compound; space group; system; method; remark; result
the gas-phase reaction Zn(NEtMe)2 + H2S → Zn(NEtMe)(SH) + HNEtMe; -; -; ωB97M-V//PBE0-D3(BJ); not checked against measurements; "reaction enthalpy at 298 K -77.9 kJ/mol; Gibbs energy of reaction at 298 K and 1 bar -87 kJ/mol; Gibbs energy of reaction at 500 K and 1 bar -96 kJ/mol; Gibbs energy of reaction at 700 K and 1 bar -104 kJ/mol"
gaseous SF5Br; -; name: bromopentafluorosulfur; binary-encounter-Bethe (BEB) theory on Hartree-Fock orbitals with an ωB97M-V threshold; not checked against measurements; "peak total electron-impact ionization cross section 10.2 Å²; electron energy at the peak of the ionization cross section 104 eV"
the reaction SiI2OCH(CH3)2* → SiIOCH(CH3)2* + I* on Si-terminated C54-TiSi2(111); -; -; r2SCAN+rVV10//rev-vdW-DF2; the same calculation in rev-vdW-DF2 missed its lab check; activation barrier from the adsorbed reactant 0.16 eV
amorphous indium gallium zinc oxide with an atomic ratio of In:Ga:Zn = 2:1:2; -; "Ga atom (with a share of the trapped electrons; neighbours O at 1.87, 1.92 and 2.12 Å; nearest metal In at 2.72 Å; 1.56 Å from the defect) at an O vacancy holding one H (charge -1; as H on metal; the missing O was bonded to 3 In and 1 Ga; nearest metals Ga at 1.6 Å, In at 2.2 Å, In at 2.4 Å, In at 2.5 Å and Ga at 3.4 Å)"; DFT (r2SCAN); "such values missed their lab check; a learned potential made the glass; it may ionize in a larger cell; metals trap two of the electrons, and in HSE06 such forms are almost never as stable as charge +1; includes a lasting rearrangement of the glass"; "quadrupole coupling C_Q of ⁷¹Ga 28.5 MHz; field-gradient asymmetry η 0.81"
gas-phase dissociative electron attachment e⁻ + Hmmp → mmp + H⁻; -; parent molecule: 1-methoxy-2-methyl-2-propanol, mmp: 1-methoxy-2-methyl-2-propoxyl radical; PBE0-D3(BJ)//ωB97X-D3(BJ); not checked against measurements; thermochemical threshold energy at 0 K 3.73 eV
amorphous In-Ga-Zn oxide (In:Ga:Zn = 5:1:3); -; O atom (bonded to 1 In, 1 Ga and 2 Zn at 1.84 to 2.12 Å), defect-free, quenched sample 4; LAK on r2SCAN geometries; "such values missed their lab check; a learned potential made the glass"; quadrupole coupling C_Q of ¹⁷O -2.28 MHz
bare TiN(100) surface; -; C6H6 adsorbed, slab cell with a surface area of 1.16 nm²; RPBE//r2SCAN+rVV10; not checked against measurements; molecular adsorption energy (negative if bound) 0.41 eV
interstitially incorporated La in amorphous AlN; -; charge state +1, averaged over cells; DD-PBE0 on r2SCAN geometries; "not checked against measurements; a learned potential made the glass; a lower path may be missing"; barrier to migrate 10 Å from its lowest site 4.84 eV
a-In-Ga-O (cation ratio In:Ga = 1:2); -; "O atom (bonded to 2 In and 1 Ga; 3.58 Å from the defect) at interstitial H (charge -1; as a hydroxyl; nearest metals In at 2.4 Å, In at 2.7 Å, In at 2.7 Å, In at 2.8 Å and In at 3.0 Å)"; DFT (r2SCAN); "such values missed their lab check; a learned potential made the glass; it may ionize in a larger cell; metals trap two of the electrons, and in HSE06 such forms are almost never as stable as charge +1; includes a lasting rearrangement of the glass"; "quadrupole coupling C_Q of ¹⁷O 3.93 MHz; field-gradient asymmetry η 0.36"
Si(001)-2×1 without spectator adsorbates; -; band of the Sn-H stretch of SnH bonded to three Si (one mode per cell) at the reacting site before the step Cl* + H* → HCl(g) (at neighbouring atoms of two dimers in one row (Si-Cl and Sn-H)), A_cell = 2.4 nm²; rev-vdW-DF2; -; mean length of the stretching bonds 1.735 Å
the gas-phase reaction Ti(OEt)4 + SiH4 → TiH(OEt)3 + SiH3(OEt); -; -; PBE0-D3(BJ); not checked against measurements; "reaction enthalpy at 298 K 68.2 kJ/mol; reaction entropy at 298 K and 1 bar 30 J/(mol K)"
hydrogenated amorphous silicon carbonitride (SiCN:H) with 39% H (modelled as Si36N22C28H54); -; reaction Si-H + HBr → Si-Br + H2 of one molecule with one Si-H bond, at one 1.5 Å bond picked for a low transition state, with the attacked Si bonded to 1 H, 1 N and 2 C, and the leaving H to 1 Si; rev-vdW-DF2 on r2SCAN+rVV10 geometries; "not checked against measurements; the glass is a bond-switching model"; energy of the molecule beside the bond before it reacts (relative to the free gas and the empty glass) -0.35 eV
amorphous SiO2 with a surface OH density of 4.1 nm⁻²; -; "C atom (in C3H6O; bonded to 3 H and C; C-C 1.52 Å) of reacted acetone (inserted into a surface Si-O bond), θ = 0.69 nm⁻²"; PBEsol ΔSCF on r2SCAN+rVV10 geometries; "not checked against measurements; one small patch, and a learned potential made the glass; the surface is metastable, as it has a lower form; other products may be lower"; core-level C 1s binding-energy shift (relative to C bonded to 3 H and C in gaseous acetone) -0.42 eV
the reaction SiN(CH3)2* + H* → HN(CH3)2* + Si* on Si-terminated IrSi(011) (axes b < a < c); -; -; RPBE//rev-vdW-DF2; not checked against measurements; reaction energy (each species adsorbed separately) -0.36 eV
gas-phase reaction Ru(C2H5)Cp(CO)2 + B(OH)(OSiH3)2 → Ru(OB(OSiH3)2)Cp(CO)2 + C2H6; -; "second reactant: a molecular model of boron's hydroxyl; surface modeled: silica"; r2SCAN-D4//ωB97X-D3(BJ); not checked against measurements; reaction enthalpy at 298 K -20.6 kJ/mol
the reaction NO* → N* + O* on Ru(10-11); -; -; RPBE//rev-vdW-DF2; not checked against measurements; reaction energy (each species adsorbed separately) -2.16 eV
one H2 molecule on free-standing pristine monolayer 1H-MoSe2; -; in its physisorption well; HSE06-D3(BJ) on r2SCAN+rVV10 geometries; -; calculated gap between the filled and empty levels at Γ (in a periodic sheet of 81 atoms) 1.92 eV
the aqueous cleavage of the Si-N bond of Si(OH)3-NH2 (a cluster model of silicon nitride) by F⁻; -; no further explicit waters, etchant at 1 mol/L, associative path; DLPNO-CCSD(T)/CBS//B3LYP-D4 plus ωB97M-V/SMD solvation; "this method missed its lab check; the change with temperature is unreliable; with so few waters the separated reactants lie too high, so the etchant seems too reactive; ωB97M-V's Si-N barriers are far below those from measured etch rates"; log10 of the Eyring rate per bond in s⁻¹ (80 °C, 1 mol/L of etchant) 4.3
a-Ta2O5; -; one N2 molecule, energetically preferred site in one glass model, centered 2.46 Å from the nearest atom of the unperturbed network, closest approach N–O at 2.53 Å; rev-vdW-DF2 on r2SCAN+rVV10 geometries; "not checked against measurements; a learned potential made the glass"; solution energy (from the free gas, negative if bound) 0.38 eV
gas-phase reaction Hf(CH3O)(MeCp)2(CH3) + Si(OH)(NH2)3 → Hf(OSi(NH2)3)(CH3O)(MeCp)2 + CH4; -; "second reactant: a molecular model of a silanol on nitride; surface modeled: silicon nitride"; r2SCAN-D4//ωB97X-D3(BJ); not checked against measurements; reaction enthalpy at 298 K -188.5 kJ/mol
heavily aluminum-doped germanium (Fd-3m, 3.12% of sites substituted, 1.4×10²¹ cm⁻³); -; periodic array of neutral dopants, at the undoped r2SCAN lattice, conduction band edge taken at L; DFT (r2SCAN); the same calculation in HSE06 missed its lab check; change from spin-orbit coupling in the optical effective mass (undoped host with as many holes in rigid bands) 9 %
single Ga atom on freestanding 1H-TaS2 monolayer with an S divacancy formed by removing the top and bottom S atoms of one column; -; landing site, 46 atoms in the sheet supercell; rev-vdW-DF2; -; work function (on the atom's side) 5.69 eV
gaseous Si(nPr)(OMe)2; -; name: dimethoxo(propyl)silicon; ωB97M-V//ωB97X-D3(BJ); not checked against measurements; "vertical ionization energy 7.01 eV; adiabatic ionization energy 5.63 eV; vertical electron affinity 0.46 eV; adiabatic electron affinity 1.30 eV; anion vertical detachment energy 1.98 eV"
initially bare W(110), then modified (added O: 7.1 per nm²); -; recoil ejection of O from the surface, kick along the outward normal to the O atom, which has 3 O-W bonds to the surface and is outermost, 0.85 nm² cell at 0 K; r2SCAN molecular dynamics; "this method missed its lab check on differences between elements' cohesive energies; from the kinematics of one elastic head-on hit from behind, so not a sputtering threshold"; "minimum He ion energy to give the threshold recoil 11.8 eV; minimum Ne ion energy to give the threshold recoil 7.64 eV; minimum Ar ion energy to give the threshold recoil 9.23 eV; minimum Kr ion energy to give the threshold recoil 14.0 eV; minimum Xe ion energy to give the threshold recoil 19.5 eV; minimum electron energy to give the threshold recoil 52.3 keV"
the gas-phase dissociation ZrClBr2⁺ → ZrBr2 + Cl⁺; -; -; ωB97M-V//ωB97X-D3(BJ); not checked against measurements; dissociation energy at 0 K 10.43 eV
InGaZnO4; P2/m; interstitial O next to interstitial O, Ga and Zn ordered in rows, charge -2, C1 symmetry, atom: the defect's O nearest to O, with 1 O, 1 Ga and 2 Zn as neighbours; DFT (r2SCAN); "the structure may be metastable in r2SCAN; may depend on the cell's size and k-points"; "single-atom (Einstein) wavenumber (stiffest axis, with all other atoms held) 671 cm-1; single-atom (Einstein) wavenumber (middle axis, with all other atoms held) 531 cm-1; single-atom (Einstein) wavenumber (softest axis, with all other atoms held) 290 cm-1"
loss of one Br atom from adsorbed Al(CH3)3Br to the surface, forming Al(CH3)3* and Br*, on Al-terminated Al3Ti(110); -; -; harmonic transition-state theory on RPBE//rev-vdW-DF2; only an estimate, as no saddle converged; "log10 of the forward rate constant in s⁻¹ (200 °C) 12.1; log10 of the forward rate constant in s⁻¹ (300 °C) 12.4; log10 of the forward rate constant in s⁻¹ (400 °C) 12.6; log10 of the backward rate constant in s⁻¹ (300 °C, per site at unit coverages) 12.6"
m-ZrO2; -; Ta substitutional on Zr, most stable configuration of each charge state; hybrid DFT (HSE06); "the supercell may bias an open shell's anisotropy; not checked against measurements"; "slope of the formation energy with tensile biaxial strain in the (001) plane (charge 0) 54 meV/%; slope of the formation energy with tensile strain under uniaxial stress along [100] (charge 0) 12 meV/%"
wurtzite ZnO with Li on 16.7% of the cation sites and Sc on 16.7% of the cation sites; -; stress-free, one quasi-random Zn32Li8Sc8O48 cell; hybrid DFT (HSE06); this method missed its lab check; calculated band gap (counting any defect levels) 3.00 eV
one excess Ru atom in hydrogenated a-SiCN at 21 at.% H; -; charge state 0, ground-state site in each structural model, averaged over models; DFT (r2SCAN); "not checked against measurements; the glass is a bond-switching model; the guest binds to a flaw of the glass in some cells; the glass settled further in some cells"; "solution energy (against bulk Ru) -0.10 eV; solution energy (against a free Ru atom) -6.38 eV"
SiCl2CH3* fragmentation step giving CH3* + SiCl2* on a CoSi(100) slab with an Co/Si mixed termination; -; -; r2SCAN+rVV10//rev-vdW-DF2; "not checked against measurements; the slab's lower magnetic state isn't used"; reaction energy (each species adsorbed separately) 0.23 eV
B_Rh defect 4.0 Å below the Rh(110) surface; -; relaxed B position: off-site; rev-vdW-DF2; this method missed its lab check on pure metals; "substitution energy (B taken from gaseous BH3 minus 3/2 H2, Rh returned to solid Rh) -0.08 eV; segregation energy (from the like site 5.2 Å deep, negative if this site is favored) 0.00 eV"